Computed values

HSE predicts that substitutional Se adjacent to substitutional Al (SeSi–AlSi) in c-Si (charge 0, spin 1/2, about C3v symmetry, nucleus: Si with 4 Si at 2.35 to 2.36 Å, 5.83 Å from the atom with the most spin, mean of 3 alike) (remark: probably depends on the cell's size; the isotropic part lacks core polarization) has a ²⁹Si A-tensor principal component of least magnitude of -15.9 MHz, an intermediate-magnitude principal value of the ²⁹Si hyperfine tensor of -16.0 MHz and a largest-magnitude principal value of the ²⁹Si hyperfine tensor of -16.7 MHz. HSE gives antisite C on the Si sublattice adjacent to an Al atom occupying a Si lattice site (CSi–AlSi) in 3C-SiC [F-43m] (3C polytype, charge 0, spin 1/2, about Cs symmetry, nucleus: Si with 4 C at 1.88 to 1.93 Å, 3.31 Å from the atom with the most spin, mean of 2 alike) (remark: the isotropic part lacks core polarization) a ²⁹Si A-tensor principal component of least magnitude of 4.42 MHz, an intermediate-magnitude principal value of the ²⁹Si hyperfine tensor of 5.04 MHz and a largest-magnitude principal value of the ²⁹Si hyperfine tensor of 5.33 MHz.